First-principles data

r2SCAN on HSE06 geometries gives Ti on Al's site next to Y on Al's site in wurtzite AlN (P63mc) (charge 0, spin 1/2, about Cs symmetry, nucleus: N with 2 Al at 1.84 Å, 1 Ti at 2.01 Å and 1 Y at 2.16 Å, 2.01 Å from the atom with the most spin) (remark: in a test radical the isotropic part was over 25% off the all-electron value) a ¹⁴N isotropic hyperfine coupling constant of -1.42 MHz and a dipolar hyperfine coupling T of ¹⁴N (A∥ = A_iso + 2T) of 1.85 MHz.

r2SCAN on HSE06 geometries gives the silicon–vacancy complex (Si_B–V_B) in c-BN (charge 0, spin 1, about Cs symmetry, nucleus: N with 3 B at 1.52 to 1.53 Å, with the most spin) (remark: in a test radical the isotropic part was over 25% off the all-electron value) a ¹⁴N isotropic hyperfine coupling constant of 34.3 MHz and a dipolar hyperfine coupling T of ¹⁴N (A∥ = A_iso + 2T) of 17.8 MHz.

r2SCAN on HSE06 geometries predicts that the iron–sulfur complex (Fe_Ga–S_N) in wurtzite GaN (charge +1, spin 5/2, about C3v symmetry, nucleus: N with 4 Ga at 1.96 to 1.98 Å, 2.79 Å from the atom with the most spin) (remark: in a test radical the isotropic part was over 25% off the all-electron value) has a ¹⁴N isotropic hyperfine coupling constant of 1.84 MHz and a dipolar hyperfine coupling T of ¹⁴N (A∥ = A_iso + 2T) of 0.43 MHz.